{"formula": "ordinary Si–Si bond in the vicinity of the Si(001)/Si4O5N2 interface", "case": "0.1 Å into the amorphous Si4O5N2 from interface 2, at a site bonded to 1 N + 3 Si, Fermi level at the VBM of Si", "xc": "DFT-HSE06", "remark": "one site in one model; a lower state of another sort isn't counted; not checked against measurements", "formation energy from the neutral site as built (charge 0) [eV]": 0.00}
{"formula": "regular Ga atom (as a self-trapping site) near the interface of amorphous HfO2 on amorphous InGaZnO4", "case": "6.4 Å into the amorphous InGaZnO4 from interface 1, at a site bonded to 4 O, Fermi level at the VBM of amorphous InGaZnO4", "xc": "DFT-HSE06", "remark": "one site in one model; not checked against measurements", "formation energy from the neutral site as built (charge 0) [eV]": 0.00}
{"formula": "ordinary Si–Si bond in the vicinity of the interface of nitrided SiO2 with (001) silicon", "case": "1.2 Å into the Si from interface 1, at a site bonded to 1 N + 3 Si, Fermi level at the VBM of Si", "xc": "DFT-r2SCAN", "remark": "one site in one model; not checked against measurements", "formation energy from the neutral site as built (charge 0) [eV]": 0.00}
{"formula": "a regular As-As bond near the interface of Al2O3 on As-terminated In0.5Ga0.5As(001)", "case": "1.2 Å into the In0.5Ga0.5As from interface 2, the lower As-terminated (001) face of In0.5Ga0.5As against Al2O3, at a site bonded to 1 Al + 1 As + 1 Ga + 1 In, Fermi level at the VBM of In0.5Ga0.5As", "xc": "DFT-r2SCAN", "remark": "one site in one model; includes a wider rearrangement of the stack; not checked against measurements", "formation energy from the neutral site as built (charge +1) [eV]": 0.40}
{"formula": "regular Si atom (as a self-trapping site) near the interface of monoclinic HfO2(001) on amorphous SiO2", "case": "0.6 Å into the amorphous SiO2 from interface 1, at a site bonded to 4 O, Fermi level at the VBM of monoclinic HfO2", "xc": "DFT-r2SCAN", "remark": "one site in one model; includes a wider rearrangement of the stack; not checked against measurements", "formation energy from the neutral site as built (charge -2) [eV]": 8.78}
{"formula": "regular Ga atom (as a self-trapping site) near the interface of amorphous SiO2 on amorphous InGaZnO4 (model 2)", "case": "6.1 Å into the amorphous InGaZnO4 from interface 2, at a site bonded to 4 O, Fermi level at the VBM of amorphous InGaZnO4", "xc": "HISS", "remark": "one site in one model; not checked against measurements", "formation energy from the neutral site as built (charge 0) [eV]": 0.00}